Computed values

Re3TaTi2 (space group P3m1) by DFT (PBEsol) (remark: without LO-TO splitting) → ω_max(Γ) 327 cm⁻¹